Calculations on Rb(O2)3 (C2/c) with r2SCAN yield a crystal density of 2.77 g/cc, an E_compound − E_competing phases of -12 meV per atom and a cohesive energy of 2.94 eV/atom. Calculations on the (010) surface of SrAg2SnS4 (I222) with r2SCAN yield an ionization energy of 5.74 eV. Calculations on the titanium tin oxide TiSn4O10 (P-421m) with HSE06 yield a calculated energy band gap of 3.18 eV. Calculations on intermetallic Ca2MgCu2 (P4/mbm) with r2SCAN+rVV10 yield a weighted surface energy of the Wulff shape of 0.879 J m-2, a percentage area of the main crystallographic form in the equilibrium habit of 38 %, a particle flatness (Wulff model) of 1, a crystal elongation from the Wulff construction of 1, a Wadell sphericity of the Wulff polyhedron of 0.96 and a formation energy E_f of 5 nm NPs of 0.089 eV/atom. With r2SCAN+U, we obtain for Ca3Ni3(AsO4)4 (P21/c) a calculated direct band gap of 2.64 eV. With r2SCAN+rVV10, we obtain for CuPt-ordered InGaP2 (R3m) a formation energy E_f of the most favorable swap defect between two different elements of -0.30 eV. Calculations on tetragonal PdS with HSEsol yield a calculated energy band gap of 0.88 eV. In the lab, it shows a band gap of 1.6 eV (approximate, n-type). With r2SCAN, we obtain for theta-Ni2Si (P63/mmc) a crystal elongation from the Wulff construction of 1.03, a particle flatness (Wulff model) of 1, a percentage area of the main crystallographic form in the equilibrium habit of 36.1 %, a weighted surface energy of the Wulff shape of 1.94 J m-2, a formation energy E_f of 5 nm NPs of -0.318 eV/atom and a Wadell sphericity of the Wulff polyhedron of 0.96.